Calculations on Hf3Zr3FeSe2 [P-62m, hexagonal] (1/1 superlattice) with DFT (PBEsol) yield a volume of 18 Å³/atom.
With r2SCAN+rVV10, we obtain for an atomically thin sheet of CaTlSCl (two monolayers stacked with a 180° twist, thallium above sulfur) a binding energy of the two layers of 0.181 J/m².
With DFT (r2SCAN), we obtain for Sc2HfTl [P4/mmm, tetragonal] a formation energy of -0.2 eV/atom.
Calculations on ordered Zr2Te0.5Se0.5 [C2/m, monoclinic] with SevenNet-0 (machine-learned potential) yield a formation energy of -0.7 eV/atom.
With PBEsol+DMFT, we obtain for V2Ru3Ir3 [R-3m, rhombohedral] (1/1 superlattice) a largest lasting moment of a d shell in the paramagnet of 0.130 μB, a largest instantaneous moment of a d shell of 1.829 μB and a mass enhancement of the quasiparticles of 1.159.
Calculations on ordered Cr2Al0.5Ga0.5 [P4/nmm, tetragonal] (2/2 superlattice) with DFT (PBEsol) yield a formation energy of -0.1 eV/atom.
Calculations on SrMgCu2 [P4/mmm, tetragonal] with DFT (r2SCAN) yield a density of 4.780 g/cm³, a mean distance to the nearest neighbour of 2.746 Å, a lattice constant a of 3.487 Å, a lattice constant c of 6.830 Å and a mean distance from Sr to its 14 nearest neighbours of 3.365 Å.
With SevenNet-l3i5 (machine-learned potential), we obtain for Cr2B3 [Cmcm, orthorhombic] a formation energy of -0.5 eV/atom.